Within RPBE on r2SCAN+rVV10 geometries, single Cd atom on unsupported 1H-phase MoSe2 monolayer with one Mo atom removed (remark: the same calculation in r2SCAN+rVV10 missed its lab check) is found to have a depth of the deepest binding site below the free-atom energy (positive if bound) of 1.00 eV and a ΔE_min (ref. adatom on pristine sheet) of -1.16 eV.

Within rev-vdW-DF2 on r2SCAN+rVV10 geometries, single Li atom on unsupported 1H-phase MoTe2 monolayer with one Mo atom removed (remark: the same calculation in r2SCAN+rVV10 missed its lab check) is found to have a depth of the deepest binding site below the free-atom energy (positive if bound) of 3.00 eV, a relative energy of the permeation transition state (reference: isolated atom) of -1.91 eV, a ΔE_min (ref. adatom on pristine sheet) of -1.67 eV and a transition-state energy for passing through the sheet, relative to an adatom on the pristine sheet of -0.58 eV.

A pair of substitutional Al and Si atoms on the Cu sublattice of Cu (space group Fm-3m) (108-site cell, d_pair = 3.61 Å, site-to-site distance 3.57 Å, 4 host neighbors in common) was studied in PBEsol on rescaled r2SCAN geometries (remark: the same calculation in r2SCAN missed its lab check on indium's pairs in Cu and Ag; may not be converged with the k-mesh), where its binding energy (positive for attraction) equals -0.020 eV.

one Nb atom on free-standing graphene with a trivacancy was studied in rev-vdW-DF2 on r2SCAN+rVV10 geometries (remark: the same calculation in r2SCAN+rVV10 missed its lab check), where its depth of the deepest binding site below the free-atom energy (positive if bound) equals 9.25 eV, its relative energy of the permeation transition state (reference: isolated atom) equals -9.24 eV, its ΔE_min (ref. adatom on pristine sheet) equals -7.78 eV and its transition-state energy for passing through the sheet, relative to an adatom on the pristine sheet equals -7.77 eV.

Within r2SCAN+rVV10, one Rh atom on free-standing monolayer 1H-WS2 with one W vacancy (remark: this method missed its lab check) is found to have a depth of the deepest binding site below the free-atom energy (positive if bound) of 8.84 eV, a relative energy of the permeation transition state (reference: isolated atom) of -5.06 eV, a most favorable site energy measured from bulk rhodium of -3.05 eV, a ΔETS for passing through the sheet (ref. bulk Rh) of 0.73 eV, a ΔE_min (ref. adatom on pristine sheet) of -6.16 eV and a transition-state energy for passing through the sheet, relative to an adatom on the pristine sheet of -2.39 eV.

one Ta atom on free-standing monolayer 1H-WS2 with two neighbouring empty S columns was studied in RPBE on r2SCAN+rVV10 geometries (remark: the same calculation in r2SCAN+rVV10 missed its lab check), where its depth of the deepest binding site below the free-atom energy (positive if bound) equals 5.78 eV, its relative energy of the permeation transition state (reference: isolated atom) equals -3.06 eV, its ΔE_min (ref. adatom on pristine sheet) equals -4.23 eV and its transition-state energy for passing through the sheet, relative to an adatom on the pristine sheet equals -1.52 eV.

one Pt atom on free-standing monolayer 1H-MoS2 with Nb in place of one Mo was studied in HSE06+rVV10 on r2SCAN+rVV10 geometries (remark: the same calculation in r2SCAN+rVV10 missed its lab check), where its depth of the deepest binding site below the free-atom energy (positive if bound) equals 3.37 eV, its relative energy of the permeation transition state (reference: isolated atom) equals 0.20 eV, its ΔE_min (ref. adatom on pristine sheet) equals -0.49 eV and its transition-state energy for passing through the sheet, relative to an adatom on the pristine sheet equals 3.08 eV.

Sn single atom + V_S(top) in free-standing 1H-WS2 monolayer was studied in r2SCAN+rVV10 (remark: this method missed its lab check), where its depth of the deepest binding site below the free-atom energy (positive if bound) equals 3.09 eV, its relative energy of the permeation transition state (reference: isolated atom) equals 5.09 eV, its most favorable site energy measured from bulk tin equals 0.30 eV, its ΔETS for passing through the sheet (ref. bulk Sn) equals 8.48 eV, its ΔE_min (ref. adatom on pristine sheet) equals -2.07 eV and its transition-state energy for passing through the sheet, relative to an adatom on the pristine sheet equals 6.10 eV.

a single K atom on free-standing graphene with a four-atom hole made by removing one C and the three atoms bonded to it, whose 6 rim atoms each carry one H was studied in r2SCAN+rVV10 (remark: this method missed its lab check), where its depth of the deepest binding site below the free-atom energy (positive if bound) equals 1.92 eV, its relative energy of the permeation transition state (reference: isolated atom) equals -0.47 eV, its most favorable site energy measured from bulk potassium equals -1.00 eV, its ΔETS for passing through the sheet (ref. bulk K) equals 0.45 eV, its ΔE_min (ref. adatom on pristine sheet) equals -0.46 eV and its transition-state energy for passing through the sheet, relative to an adatom on the pristine sheet equals 0.98 eV.

lone zinc atom on a free-standing one-layer 1T-TiS2 membrane with two S vacancies, one in each face and as near each other as possible was studied in r2SCAN+rVV10 (remark: this method missed its lab check; the empty opening is metastable), where its depth of the deepest binding site below the free-atom energy (positive if bound) equals 1.14 eV, its relative energy of the permeation transition state (reference: isolated atom) equals -0.19 eV, its most favorable site energy measured from bulk zinc equals 0.55 eV, its ΔETS for passing through the sheet (ref. bulk Zn) equals 1.50 eV, its ΔE_min (ref. adatom on pristine sheet) equals 0.00 eV and its transition-state energy for passing through the sheet, relative to an adatom on the pristine sheet equals 0.95 eV.

Within RPBE on r2SCAN+rVV10 geometries, single Fe atom on freestanding 1H-WS2 monolayer with two adjacent S column vacancies (four S atoms missing) (remark: the same calculation in r2SCAN+rVV10 missed its lab check) is found to have a depth of the deepest binding site below the free-atom energy (positive if bound) of 3.24 eV, a relative energy of the permeation transition state (reference: isolated atom) of -1.04 eV, a ΔE_min (ref. adatom on pristine sheet) of -2.03 eV and a transition-state energy for passing through the sheet, relative to an adatom on the pristine sheet of 0.18 eV.

one Li atom on free-standing pristine monolayer GaS was studied in HSE06+rVV10 on r2SCAN+rVV10 geometries (remark: the same calculation in r2SCAN+rVV10 missed its lab check), where its depth of the deepest binding site below the free-atom energy (positive if bound) equals 1.18 eV and its relative energy of the permeation transition state (reference: isolated atom) equals -0.03 eV.